Relaxed structures from a DFT study of interstitial O near the interface of Al2O3 on Ga-terminated GaAs(001)

They can include metastable forms and reference structures, such as a clean host or a free molecule. Learned potentials proposed many of the starting structures, and made any amorphous part.

A periodic cell (Al56As48Ga56H2O96), relaxed in r2SCAN:
258
Lattice="11.3358 0 0 0 11.3358 0 -0.0466 0.1965 31.2178" pbc="T T T"
Ga 8.644 8.71 0.147
Ga 8.142 2.757 0.249
O 1.727 4.111 0.245
Ga 2.559 8.835 0.225
Ga 5.752 5.51 0.298
Ga 0.115 11.275 0.29
Ga 5.254 0.484 0.489
Ga 2.85 2.92 0.977
As 9.79 4.311 1.362
As 7.007 7.29 1.433
As 1.243 7.168 1.461
As 4.074 10.076 1.698
As 9.872 10.088 1.713
As 1.312 1.356 1.894
As 6.947 1.479 1.87
As 4.355 4.455 1.955
Ga 8.386 5.758 2.847
Ga 11.202 2.992 2.972
Ga 2.675 5.861 3.025
Ga 5.586 8.626 2.981
Ga 11.27 8.56 3.019
Ga 8.436 0.067 3.187
Ga 2.755 0.04 3.283
Ga 5.685 2.978 3.333
As 9.743 7.168 4.341
As 1.306 4.376 4.437
As 4.167 7.229 4.448
As 9.835 1.593 4.49
As 6.964 9.988 4.507
As 4.172 1.53 4.609
As 7.132 4.448 4.554
As 1.297 9.943 4.568
Ga 11.142 5.794 5.76
Ga 11.244 0.136 5.897
Ga 2.713 2.972 5.947
Ga 5.604 5.817 5.893
Ga 2.831 8.624 5.938
Ga 8.399 8.567 5.882
Ga 5.609 0.106 5.979
Ga 8.489 2.988 5.981
As 1.046 7.428 7.098
As 4.219 4.357 7.314
As 9.742 10.109 7.276
As 1.341 1.502 7.353
As 7.025 1.563 7.354
As 9.921 4.383 7.372
As 7.021 7.176 7.357
As 4.207 10.015 7.393
O 1.46 6.296 8.365
Ga 11.147 8.763 8.722
Ga 2.773 0.091 8.791
Ga 8.41 0.147 8.764
Ga 5.603 2.944 8.771
Ga 11.307 2.929 8.796
Ga 8.453 5.753 8.774
Ga 5.635 8.594 8.796
Ga 2.971 5.537 9.021
As 9.893 7.184 10.144
As 4.225 1.478 10.194
As 9.874 1.486 10.2
As 7.041 4.331 10.212
As 1.361 9.992 10.203
As 7.076 10.009 10.179
As 1.426 4.175 10.298
As 4.257 7.188 10.257
Ga 0.017 5.745 11.519
Ga 11.3 0.08 11.648
Ga 8.43 2.859 11.63
Ga 8.477 8.574 11.597
Ga 5.662 11.396 11.598
Ga 2.792 2.788 11.683
Ga 5.667 5.777 11.657
Ga 2.781 8.568 11.67
As 9.924 4.314 12.909
As 4.18 4.319 12.963
As 1.347 7.107 13.047
As 4.267 10.014 13.038
As 9.893 9.959 13.048
As 7.013 1.445 13.098
As 1.382 1.455 13.12
As 7.034 7.244 13.063
Ga 8.523 5.742 14.25
Ga 5.518 2.932 14.413
Ga 11.288 2.973 14.44
Ga 2.8 5.678 14.442
Ga 2.913 0.112 14.473
Ga -0.012 8.569 14.494
Ga 8.448 11.299 14.492
Ga 5.562 8.588 14.593
As 7.02 4.428 15.578
As 9.884 1.476 15.798
As 9.853 7.032 15.827
As 1.596 9.934 15.797
As 4.019 7.167 15.893
As 4.138 1.632 15.993
As 1.371 4.303 15.954
As 7.097 9.942 16.084
Ga 8.24 2.877 16.889
Ga 0.237 0.178 16.969
Ga 5.638 5.797 17.039
Ga 5.827 0.385 17.224
Ga 0.175 5.966 17.321
Ga 8.219 8.008 17.34
Ga 2.39 2.71 17.6
Ga 2.654 8.562 17.683
O 7.005 1.77 17.885
O 6.676 7.144 17.947
O 0.913 7.665 17.91
H 5.05 4.731 18.036
O 1.297 1.228 18.185
O 11.17 10.401 18.426
O 8.714 3.689 18.452
O 4.32 8.386 18.64
O 4.794 11.22 18.688
Al 11.113 8.693 18.809
O 11.261 5.077 18.923
O 9.436 7.996 18.859
O 2.832 3.879 18.995
O 2.322 9.975 19.221
Al 7.55 2.429 19.498
Al 5.826 7.613 19.532
Al 1.123 11.284 19.555
Al 10.035 3.871 19.675
Al 4.025 9.745 19.783
Al 5.215 0.783 20.104
O 6.394 3.774 20.078
Al 4.392 4.042 20.074
Al 1.391 4.746 20.12
O 4.926 6.055 20.212
O 6.926 0.752 20.315
O 9.135 2.307 20.315
O 0.345 3.163 20.346
O 1.888 6.596 20.277
O 7.346 6.908 20.399
O 6.078 9.302 20.429
Al 8.887 7.683 20.578
O -0.011 8.596 20.587
O 4.357 2.226 20.688
Al 7.239 5.196 20.801
O 10.902 11.28 20.77
O 9.053 4.913 20.855
O 1.862 0.878 21.002
Al 3.472 6.693 21.032
O 8.742 9.363 21.109
O 3.835 8.444 21.16
Al 7.337 10.496 21.196
O 4.288 11.011 21.183
O 3.088 4.65 21.266
Al 9.744 1.124 21.354
Al 0.583 7.071 21.406
Al 10.41 9.799 21.586
Al 0.904 2.204 21.667
O 0.319 5.288 21.653
Al 3.395 1.18 21.82
O 9.893 7.133 22.047
O 8.571 0.24 22.224
Al 5.02 9.278 22.243
Al 9.999 5.26 22.389
O 6.761 5.206 22.518
O 10.775 1.84 22.623
O 2.169 2.741 22.815
O 6.472 10.328 22.835
O 3.546 6.549 22.907
Al 2.978 4.484 23.024
O 1.055 7.682 23.016
O 6.037 7.872 23.027
O 6.676 2.109 23.252
O 9.027 3.852 23.308
Al 5.392 6.184 23.317
O 10.752 9.69 23.322
O 3.989 0.848 23.459
Al 7.236 3.794 23.498
O 4.628 4.369 23.611
O 3.725 9.405 23.604
Al 7.657 0.347 23.749
Al 10.651 7.62 23.822
Al 2.651 7.916 23.79
Al 9.844 2.454 24.001
O 10.637 5.824 24.024
Al 7.136 8.861 24.08
O 1.491 0.693 24.278
Al 5.337 1.623 24.269
Al 0.378 10.674 24.468
Al 3.078 10.894 24.46
Al 1.54 2.575 24.609
O 2.023 4.445 24.551
O 8.243 10.191 24.563
O 8.769 7.809 24.675
O 8.758 1.395 24.836
O 11.158 3.083 24.962
O 1.757 9.694 25.017
O 6.817 4.213 25.144
O 5.295 6.284 25.071
O 6.417 0.498 25.205
Al 5.005 4.454 25.4
Al 10.867 4.803 25.397
O 4.683 2.647 25.516
O 2.323 7.185 25.467
Al 9.478 9.386 25.498
O 11.014 8.172 25.569
O 6.107 8.959 25.615
O 10.602 10.784 25.818
O 3.98 11.394 25.943
Al 2.238 5.463 26.011
Al 1.329 8.465 26.228
O 9.386 5.132 26.325
Al 5.846 7.338 26.332
Al 7.786 1.155 26.412
O 2.029 2.312 26.372
Al 5.643 10.525 26.37
Al 8.955 7.101 26.493
Al 3.702 1.733 26.602
O 3.747 4.862 26.636
Al 7.599 4.572 26.701
O 0.621 5.234 26.735
O 7.332 6.508 26.812
O 7.918 2.786 27.033
O 8.864 8.914 27.088
Al 10.533 11.097 27.546
O 4.599 7.237 27.57
O 6.672 11.5 27.609
O 9.069 0.692 27.797
Al 0.858 2.308 27.766
O 6.041 4.528 27.778
O 2.082 9.019 27.752
O 4.827 9.838 27.85
O 0.697 0.562 28.009
O 10.668 3.167 27.986
O 9.939 6.921 27.988
Al 10.393 5.179 28.091
O 4.346 1.686 28.219
Al 4.495 5.539 28.243
Al 9.007 2.659 28.423
Al 3.739 8.538 28.388
O 11.001 9.705 28.499
O 8.618 4.519 28.742
Al 9.647 8.555 28.753
Al 4.824 11.319 28.77
Al 1.417 10.36 28.906
O 1.851 2.846 29.119
O 3.021 5.392 29.103
Al 7.682 11.464 29.212
Al 6.938 4.865 29.272
O 3.015 11.298 29.288
Al 3.129 1.726 29.531
O 0.089 5.354 29.575
O 5.666 6.039 29.704
O 8.413 9.851 29.698
Al 1.703 4.587 29.785
O 8.272 1.855 29.871
O 3.508 8.484 30.068
O 6 11.457 30.085
H 10.77 0.978 30.366
O 9.77 7.737 30.46
O 1.159 10.154 30.692
O 6.877 4.232 30.908
O 3.931 1.986 31.054
Ga 10.843 6.271 31.126

A periodic cell (Al56As48Ga56H2O96, charge +1, net moment 1 μB), relaxed in r2SCAN:
258
Lattice="11.3358 0 0 0 11.3358 0 -0.0466 0.1965 31.2178" pbc="T T T"
Ga 8.68 8.687 0.15
Ga 8.179 2.728 0.245
Ga 2.585 8.803 0.222
O 1.741 4.063 0.259
Ga 5.806 5.489 0.312
Ga 0.149 11.241 0.308
Ga 5.284 0.446 0.48
Ga 2.883 2.884 0.98
As 9.87 4.264 1.325
As 1.276 7.136 1.468
As 7.084 7.248 1.468
As 4.121 10.026 1.692
As 9.916 10.038 1.733
As 1.364 1.308 1.914
As 6.989 1.427 1.855
As 4.388 4.424 1.951
Ga 8.541 5.726 2.827
Ga 11.24 2.947 2.965
Ga 2.71 5.824 3.024
Ga 11.318 8.519 3.046
Ga 5.621 8.573 2.99
Ga 8.466 11.351 3.184
Ga 5.733 2.936 3.3
Ga 2.809 11.309 3.285
As 1.319 4.348 4.44
As 7.269 4.382 4.444
As 9.855 7.112 4.425
As 9.883 1.526 4.484
As 4.182 7.188 4.463
As 7.007 9.928 4.514
As 4.225 1.481 4.595
As 1.357 9.888 4.585
Ga 5.752 5.75 5.721
Ga 11.278 0.063 5.901
Ga 2.701 2.9 5.889
Ga 8.519 2.912 5.945
Ga 11.25 5.74 5.903
Ga 8.434 8.501 5.909
Ga 2.801 8.528 6.001
Ga 5.635 11.368 5.969
As 4.481 4.136 7.044
As 7.103 1.45 7.329
As 6.978 7.137 7.341
As 9.838 9.989 7.302
As 1.325 1.487 7.352
As 9.866 4.343 7.373
As 1.266 7.197 7.366
As 4.181 9.994 7.385
O 4.037 5.498 8.053
Ga 5.676 2.825 8.732
Ga 2.753 0.078 8.792
Ga 11.247 2.905 8.781
Ga 8.407 5.741 8.773
Ga 5.569 8.561 8.801
Ga 11.227 8.63 8.775
Ga 8.477 11.381 8.759
Ga 2.585 6.012 9.009
As 4.185 1.508 10.168
As 9.825 1.494 10.206
As 1.315 4.326 10.182
As 6.96 4.347 10.187
As 9.807 7.191 10.174
As 1.322 10.027 10.236
As 7.023 10.011 10.16
As 4.119 7.337 10.354
Ga 5.624 0.096 11.59
Ga 2.748 2.925 11.575
Ga 8.366 2.894 11.621
Ga 5.558 5.814 11.623
Ga 11.252 5.776 11.568
Ga 8.408 8.61 11.617
Ga 11.257 0.119 11.665
Ga 2.734 8.705 11.793
As 9.853 4.331 12.928
As 1.357 1.557 13.05
As 4.12 4.363 12.958
As 6.955 7.265 13.044
As 9.846 9.992 13.049
As 6.971 1.477 13.093
As 1.287 7.152 13.059
As 4.245 10.114 13.099
Ga 8.458 5.78 14.261
Ga 5.465 2.962 14.412
Ga 11.255 3.007 14.443
Ga 2.862 0.219 14.486
Ga 2.744 5.724 14.458
Ga 11.27 8.604 14.516
Ga 8.408 11.329 14.505
Ga 5.53 8.632 14.613
As 6.965 4.458 15.576
As 9.856 1.505 15.791
As 9.809 7.058 15.829
As 1.563 9.979 15.773
As 3.983 7.212 15.889
As 4.103 1.686 16.016
As 1.335 4.329 15.958
As 7.069 9.968 16.096
Ga 8.209 2.912 16.891
Ga 0.205 0.205 16.983
Ga 5.595 5.83 17.055
Ga 5.801 0.415 17.237
Ga 0.145 5.995 17.332
Ga 8.187 8.024 17.362
Ga 2.358 2.737 17.624
Ga 2.619 8.609 17.727
O 6.987 1.793 17.878
O 0.882 7.699 17.901
H 4.993 4.761 18.027
O 6.643 7.161 17.952
O 1.274 1.246 18.188
O 8.697 3.716 18.446
O 11.154 10.416 18.424
O 4.301 8.408 18.636
O 4.771 11.253 18.694
Al 11.08 8.712 18.819
O 11.243 5.1 18.924
O 9.409 8.009 18.865
O 2.813 3.904 19.002
O 2.312 9.99 19.217
Al 7.531 2.438 19.502
Al 5.802 7.625 19.55
Al 1.104 11.298 19.566
Al 10.021 3.884 19.674
Al 4.026 9.764 19.795
Al 5.194 0.806 20.12
O 6.378 3.787 20.07
Al 4.375 4.06 20.091
Al 1.374 4.767 20.13
O 4.902 6.061 20.212
O 6.908 0.77 20.311
O 9.127 2.313 20.295
O 0.334 3.177 20.337
O 1.873 6.617 20.277
O 7.327 6.913 20.4
O 6.065 9.321 20.414
Al 8.867 7.688 20.592
O -0.03 8.61 20.59
O 4.339 2.249 20.702
Al 7.23 5.2 20.805
O 10.889 11.286 20.767
O 9.041 4.919 20.856
O 1.85 0.893 20.996
Al 3.454 6.702 21.045
O 8.725 9.368 21.114
O 3.84 8.451 21.157
Al 7.324 10.509 21.195
O 4.27 11.028 21.187
Al 9.734 1.137 21.348
O 3.065 4.667 21.274
Al 0.565 7.084 21.411
O 0.307 5.298 21.649
Al 10.39 9.812 21.597
Al 0.894 2.221 21.662
Al 3.373 1.201 21.838
O 9.884 7.136 22.049
O 8.565 0.246 22.215
Al 5.015 9.28 22.258
Al 9.99 5.261 22.394
O 6.757 5.207 22.52
O 10.767 1.853 22.612
O 2.172 2.736 22.81
O 6.466 10.333 22.832
O 3.542 6.559 22.913
Al 2.976 4.486 23.032
O 1.049 7.686 23.019
O 6.039 7.873 23.023
O 6.675 2.107 23.251
O 9.023 3.853 23.306
Al 5.389 6.187 23.321
O 10.749 9.692 23.325
O 3.986 0.849 23.466
Al 7.232 3.792 23.5
O 4.627 4.372 23.61
O 3.724 9.404 23.607
Al 7.66 0.344 23.749
Al 10.647 7.617 23.831
Al 2.643 7.921 23.803
Al 9.844 2.456 24.001
O 10.639 5.821 24.024
Al 7.145 8.851 24.081
O 1.492 0.686 24.278
Al 5.341 1.617 24.272
Al 0.38 10.666 24.473
Al 3.079 10.892 24.466
Al 1.544 2.565 24.614
O 2.028 4.437 24.558
O 8.248 10.185 24.557
O 8.776 7.804 24.674
O 8.764 1.39 24.833
O 11.164 3.079 24.957
O 1.76 9.683 25.019
O 6.818 4.205 25.148
O 5.301 6.28 25.074
O 6.424 0.493 25.205
Al 5.007 4.45 25.4
Al 10.88 4.799 25.396
O 4.686 2.645 25.515
O 2.326 7.177 25.474
Al 9.478 9.382 25.504
O 11.016 8.164 25.574
O 6.118 8.948 25.612
O 10.607 10.775 25.824
O 3.989 11.387 25.945
Al 2.252 5.455 26.017
Al 1.331 8.456 26.238
O 9.398 5.12 26.327
Al 5.86 7.328 26.338
Al 7.797 1.147 26.414
O 2.038 2.3 26.374
Al 5.654 10.514 26.364
Al 8.971 7.088 26.497
Al 3.714 1.726 26.605
O 3.76 4.857 26.648
Al 7.61 4.562 26.699
O 0.633 5.227 26.738
O 7.346 6.495 26.809
O 7.937 2.778 27.035
O 8.874 8.9 27.094
O 4.621 7.218 27.583
Al 10.549 11.083 27.552
O 6.687 11.485 27.607
O 9.083 0.675 27.799
Al 0.877 2.289 27.774
O 6.068 4.515 27.796
O 2.099 9.004 27.756
O 4.842 9.822 27.844
O 0.714 0.544 28.019
O 10.691 3.151 27.987
O 9.957 6.906 27.991
Al 10.422 5.164 28.091
O 4.366 1.671 28.219
Al 4.531 5.523 28.261
Al 9.029 2.648 28.424
Al 3.758 8.524 28.387
O 11.02 9.688 28.501
O 8.655 4.503 28.757
Al 9.668 8.537 28.754
Al 4.85 11.303 28.761
Al 1.437 10.343 28.91
O 1.874 2.82 29.126
O 3.082 5.343 29.151
Al 7.708 11.444 29.207
Al 6.976 4.852 29.284
O 3.04 11.276 29.29
Al 3.154 1.703 29.534
O 0.138 5.343 29.565
O 5.72 6.039 29.724
O 8.441 9.831 29.707
Al 1.739 4.554 29.799
O 8.3 1.835 29.871
O 3.531 8.453 30.067
O 6.026 11.432 30.078
H 10.79 0.954 30.402
O 9.805 7.715 30.463
O 1.186 10.126 30.697
O 6.912 4.206 30.92
O 3.959 1.951 31.059
Ga 10.888 6.255 31.11

A periodic cell (Al56As48Ga56H2O96, charge -1, net moment 1 μB), relaxed in r2SCAN:
258
Lattice="11.3358 0 0 0 11.3358 0 -0.0466 0.1965 31.2178" pbc="T T T"
O 1.722 4.052 0.247
Ga 8.673 8.692 0.163
Ga 2.573 8.816 0.233
Ga 8.168 2.74 0.27
Ga 5.789 5.502 0.323
Ga 0.134 11.257 0.325
Ga 5.275 0.482 0.498
Ga 2.862 2.883 0.994
As 9.818 4.282 1.385
As 1.245 7.152 1.451
As 7.082 7.253 1.465
As 4.105 10.062 1.682
As 9.897 10.058 1.744
As 1.342 1.312 1.939
As 6.966 1.47 1.889
As 4.367 4.43 1.942
Ga 8.428 5.698 2.94
Ga 11.22 2.956 3.014
Ga 2.673 5.832 2.995
Ga 5.63 8.612 2.953
Ga 11.327 8.546 3.07
Ga 8.446 0.039 3.212
Ga 2.786 11.293 3.324
Ga 5.728 3.012 3.36
As 4.148 7.247 4.323
As 9.846 7.12 4.398
As 9.842 1.556 4.526
As 1.327 4.355 4.455
As 6.99 9.948 4.534
As 4.206 1.509 4.566
As 7.079 4.507 4.637
As 1.37 9.857 4.646
Ga 11.276 0.066 5.936
Ga 2.72 2.891 5.922
Ga 11.212 5.739 5.892
Ga 8.489 8.539 5.891
Ga 5.639 0.13 5.969
Ga 8.447 2.983 5.979
Ga 5.333 6.037 6.171
Ga 3.015 8.363 6.229
As 4.177 4.215 7.332
O 4.173 7.187 7.328
As 9.83 10.019 7.332
As 1.305 1.505 7.367
As 7.067 1.525 7.375
As 9.885 4.325 7.391
As 1.189 7.171 7.353
As 7.147 7.165 7.365
As 4.184 10.164 7.388
Ga 2.976 5.971 8.556
Ga 5.403 8.403 8.586
Ga 2.749 0.146 8.821
Ga 5.594 2.883 8.792
Ga 11.294 2.946 8.836
Ga 8.478 5.738 8.808
Ga 11.208 8.609 8.8
Ga 8.417 11.389 8.802
As 1.444 4.427 10.07
As 6.952 9.94 10.098
As 4.187 1.509 10.245
As 9.848 1.483 10.202
As 7.001 4.338 10.212
As 9.83 7.186 10.239
As 1.351 10.002 10.226
As 4.165 7.199 10.322
Ga 2.712 2.97 11.548
Ga -0.002 5.739 11.524
Ga 8.397 2.866 11.624
Ga 8.379 8.641 11.59
Ga 5.659 11.379 11.574
Ga 11.275 0.099 11.651
Ga 5.609 5.784 11.662
Ga 2.754 8.609 11.73
As 9.895 4.32 12.912
As 1.372 1.549 13.041
As 4.134 4.339 12.972
As 9.857 9.977 13.045
As 6.981 1.45 13.095
As 1.305 7.123 13.069
As 6.987 7.262 13.067
As 4.254 10.051 13.066
Ga 8.492 5.763 14.239
Ga 2.874 0.183 14.433
Ga 5.48 2.935 14.399
Ga 11.261 2.981 14.428
Ga 2.765 5.704 14.45
Ga 11.285 8.593 14.495
Ga 8.425 11.319 14.49
Ga 5.535 8.606 14.606
As 6.987 4.439 15.567
As 9.862 1.492 15.802
As 9.826 7.045 15.829
As 1.573 9.975 15.77
As 3.999 7.176 15.91
As 4.111 1.651 16
As 1.342 4.311 15.955
As 7.081 9.956 16.092
Ga 8.212 2.894 16.883
Ga 0.216 0.195 16.968
Ga 5.622 5.802 17.046
Ga 5.804 0.395 17.219
Ga 0.155 5.978 17.315
Ga 8.202 8.022 17.341
Ga 2.371 2.726 17.595
Ga 2.652 8.568 17.657
O 6.98 1.785 17.89
O 0.906 7.677 17.903
O 6.666 7.147 17.956
H 5.041 4.736 18.057
O 1.278 1.242 18.19
O 11.158 10.411 18.426
O 8.697 3.698 18.453
O 4.315 8.397 18.649
O 4.783 11.223 18.692
Al 11.108 8.703 18.804
O 11.248 5.091 18.927
O 9.43 8.007 18.862
O 2.813 3.89 19.002
O 2.307 9.985 19.22
Al 7.541 2.439 19.495
Al 5.82 7.623 19.534
Al 1.114 11.296 19.547
Al 10.024 3.88 19.671
Al 4.003 9.753 19.783
Al 5.21 0.786 20.103
O 6.389 3.782 20.087
Al 4.386 4.05 20.067
Al 1.383 4.753 20.113
O 4.926 6.067 20.22
O 6.921 0.755 20.319
O 9.129 2.313 20.311
O 0.335 3.171 20.345
O 1.886 6.6 20.277
O 7.344 6.916 20.405
O 6.077 9.306 20.446
Al 8.885 7.691 20.577
O -0.014 8.601 20.585
O 4.352 2.232 20.683
Al 7.233 5.205 20.806
O 10.898 11.288 20.771
O 9.047 4.917 20.859
O 1.858 0.887 21
Al 3.469 6.698 21.035
O 8.741 9.37 21.115
O 3.824 8.451 21.165
Al 7.335 10.503 21.201
O 4.282 11.017 21.186
O 3.092 4.659 21.27
Al 9.74 1.132 21.352
Al 0.581 7.077 21.403
Al 10.411 9.805 21.584
Al 0.901 2.213 21.663
O 0.318 5.294 21.653
Al 3.391 1.188 21.819
O 9.893 7.138 22.047
O 8.57 0.248 22.226
Al 5.023 9.282 22.237
Al 9.999 5.263 22.388
O 6.763 5.213 22.526
O 10.774 1.848 22.62
O 2.169 2.745 22.813
O 6.473 10.334 22.842
O 3.548 6.554 22.912
Al 2.984 4.488 23.027
O 1.056 7.686 23.014
O 6.037 7.876 23.029
O 6.678 2.115 23.257
O 9.027 3.856 23.311
Al 5.392 6.189 23.322
O 10.755 9.694 23.318
O 3.989 0.857 23.459
Al 7.236 3.8 23.505
O 4.633 4.372 23.618
O 3.731 9.409 23.604
Al 7.66 0.348 23.753
Al 10.652 7.621 23.82
Al 2.652 7.923 23.79
Al 9.846 2.458 24.001
O 10.641 5.826 24.023
Al 7.138 8.863 24.083
O 1.493 0.692 24.275
Al 5.34 1.625 24.272
Al 0.381 10.673 24.467
Al 3.082 10.897 24.457
Al 1.544 2.575 24.608
O 2.03 4.446 24.554
O 8.248 10.191 24.566
O 8.773 7.809 24.674
O 8.765 1.394 24.836
O 11.163 3.085 24.958
O 1.761 9.691 25.011
O 5.301 6.286 25.076
O 6.422 0.5 25.205
O 6.822 4.215 25.153
Al 5.012 4.456 25.409
Al 10.872 4.806 25.396
O 4.686 2.648 25.52
O 2.327 7.186 25.467
Al 9.481 9.384 25.502
O 11.019 8.172 25.564
O 6.113 8.958 25.619
O 10.609 10.779 25.819
O 3.986 11.394 25.939
Al 2.246 5.464 26.015
Al 1.332 8.465 26.228
O 9.391 5.13 26.321
Al 5.854 7.336 26.339
Al 7.797 1.147 26.417
O 2.033 2.306 26.368
Al 5.651 10.526 26.373
Al 8.962 7.096 26.496
Al 3.708 1.729 26.605
O 3.754 4.865 26.643
Al 7.608 4.568 26.714
O 0.627 5.235 26.733
O 7.339 6.505 26.815
O 7.924 2.779 27.034
O 8.871 8.908 27.091
Al 10.544 11.088 27.549
O 4.609 7.232 27.578
O 6.691 11.488 27.606
O 2.089 9.018 27.746
O 9.084 0.688 27.793
Al 0.864 2.299 27.766
O 6.047 4.523 27.786
O 4.832 9.838 27.848
O 0.706 0.554 28.01
O 10.675 3.161 27.98
O 9.952 6.916 27.983
Al 10.405 5.175 28.095
O 4.356 1.676 28.218
Al 4.506 5.537 28.263
Al 9.016 2.65 28.425
Al 3.744 8.537 28.385
O 11.012 9.694 28.496
O 8.624 4.515 28.729
Al 9.657 8.547 28.763
Al 4.828 11.309 28.781
Al 1.424 10.35 28.918
O 1.864 2.837 29.107
O 3.028 5.379 29.113
Al 7.695 11.454 29.221
Al 6.947 4.851 29.285
O 3.02 11.291 29.284
Al 3.136 1.719 29.533
O 0.099 5.34 29.576
O 5.68 6.026 29.72
O 8.432 9.842 29.703
Al 1.711 4.569 29.797
O 8.286 1.845 29.87
O 3.51 8.479 30.059
O 6.015 11.45 30.083
H 10.793 0.963 30.396
O 9.784 7.722 30.454
O 1.171 10.141 30.698
O 6.905 4.216 30.915
O 3.946 1.973 31.047
Ga 10.851 6.254 31.14
